First-principles data

* Ti2VC3 [I4/mmm], (100) surface, 6.0 Å film: HSE06 (remark: doubtful: it includes the strain energy of another functional's geometry) surface formation energy 3.62 J/m2
* NiHfP2 [P4/nmm], Al-on-Ni substitution, 1/8 substitution: LDA mean density of states in a window of roughly ±0.4 eV centred on E_F 0.330 states/eV per atom
* NbW2 [P-3m1]: PBEsol mean density of states in a window of roughly ±0.4 eV centred on E_F 0.477 states/eV per atom
* RuFeRhGa [F-43m], (110) surface, t_film = 8.4 Å: WC (remark: doubtful: it includes the strain energy of another functional's geometry) surface formation energy 2.40 J/m2
* vanadyl trifluoride [Cmc21]: rVV10 E_f -2.77 eV/atom
* barium boride [Pm-3m], (311) surface, t_film = 3.8 Å: PBEsol vacuum work function 3.44 eV [observed: BaB6 (Pm-3m): work function = 3.5 eV (thermionic emission)]
* BaZn5 [Cmcm], Au-on-Zn substitution (site 2 of 3), 1/20 substitution: r²SCAN a 10.77 angstrom, lattice parameter b 8.334 angstrom, unit-cell edge length c 5.308 angstrom, mean dopant–neighbour distance over the 8 closest atoms 2.670 angstrom, volume change per atom 1.068 %
* Y3Fe8Ni [R-3m], neutral Y-site vacancy (16-fold site), 36-site supercell: HISS (remark: doubtful: the cells may be in different spin or electronic states, so their differences needn't come from the stated change) mean density of states in a window of roughly ±0.4 eV centred on E_F 0.340 states/eV per atom, electron spin polarization in an energy window around E_F -21.49 %, net spin magnetic moment per cell 60.6 Bohr magnetons
* fluorite-type PtAl2 [Fm-3m], Au substituting for Al, 1 in 16: r²SCAN (remark: doubtful) energy of substitution 1.53 eV
* potassium niobium oxide [Amm2], Ru-on-Nb substitution, 1/8 substitution: DD-RSH-CAM calculated widest gap in the density of states around E_F 3.494 eV, calculated occupied-unoccupied gap 3.494 eV, net spin magnetic moment per cell 3 Bohr magnetons, largest local magnetic moment (spin contribution) 1.798 Bohr magnetons
* CaCo2SiP [I4mm], (100) surface, t_film = 7.6 Å: LDA (remark: doubtful: it includes the strain energy of another functional's geometry) surface formation energy 1.95 J/m2
* Ca2Ni2Zn [Immm], (100) surface, t_film = 6.1 Å: HSE03 (remark: doubtful) mean density of states in a window of roughly ±0.2 eV centred on E_F 0.421 states/eV per atom
* Ba2Pd6GeAs [R-3m]: BLYP mean density of states in a window of roughly ±0.4 eV centred on E_F 0.357 states/eV per atom
* Mn3Ga [P63/mmc]: HSE06 (remark: not the ground state) calculated band gap E_g 0.00 eV [observed: Mn3Ga (tetragonal DO22, I4/mmm): band gap = 0 eV (a metal, no gap)]
* V3WCr [C2/m], (001) surface, t_film = 5.8 Å: N12 vacuum work function 3.50 eV
* MgSnGe2O6 [R3]: HSE06 electron effective mass m* 0.34 m₀